According to B3PW91, Ge3Si (P3m1) (-4.5% biaxial strain in the (0001) plane, other dimensions held) has a calculated Eg (direct) of 1.835 eV.

At the PBE0@PBE level, LiHgPO4 (Pnma) shows a calculated Eg (direct) of 4.077 eV.

According to DFT (PBEsol), HfSiC2 (R3m) has a calculated Eg (direct) of 1.203 eV.

At the DFT (PBE) level, InAlN2 (Cm) shows a calculated Eg (direct) of 1.218 eV. In experiments on Al0.5In0.5N (alloy, wurtzite, P63mc), the optical gap is 2.56 eV (film, sputtered on sapphire, degenerate n-type 10^20-10^21 cm-3, Burstein-Moss shifted).

According to DFT (PBE), La2ScTaO7 (Cmmm) (at the lattice parameters of La2LuTaO7) has a calculated Eg (direct) of 2.748 eV.

At the HSE06@PBE level, InGa3Se3S (P3m1) (+2% biaxial strain in the (0001) plane, other dimensions held) shows a calculated Eg (direct) of 1.055 eV.

According to GW (G0W0 from PBE), HfGeSi2O8 (Cmm2) has a calculated Eg (direct) of 4.890 eV.

At the HSE06@PBE level, GeSi5N8 (Pm) (under biaxial strain of -1.2% in the (010) plane) shows a calculated Eg (direct) of 5.706 eV.

At the revPBE level, a 2D form of P (phosphorus) (biaxial in-plane strain ε = -1.6%) shows a calculated Eg (direct) of 0.866 eV.

At the GW (G0W0 from PBE) level, GeSiO4 (I-4) (-3% uniaxial deformation along [100]) shows a calculated Eg (direct) of 7.788 eV.

At the DFT (PBE) level, Tl2ZnZrS4 (C2/m) (+1% biaxial strain in the (001) plane) shows a calculated Eg (direct) of 1.143 eV.

According to DFT (LDA), MgCd4Te5 (Imm2) (+3.6% biaxial strain in the (010) plane, other dimensions held) has a calculated Eg (direct) of 0.393 eV.

At the GW (G0W0 from PBE) level, LiAsO2 (R-3m) shows a calculated Eg (direct) of 2.294 eV.

According to HSE06@PBE, ZrSn3S8 (R-3m) (-3% uniaxial deformation along [0001]) has a calculated Eg (direct) of 1.475 eV.

At the DFT (PBE) level, NaLaBiI (P4/mmm) (remark: doubtful: the gap is so narrow that the bands may be crossed or inverted) shows a calculated Eg (direct) of 0.054 eV.

At the DFT (PBEsol) level, 4H-silicon carbide (P63mc) (biaxially strained by +2.4% in the (0001) plane, cell otherwise fixed) shows a calculated Eg (direct) of 3.172 eV. In the lab, unstrained SiC (3C, F-43m) shows a smallest direct gap of 6.0 eV (298 K).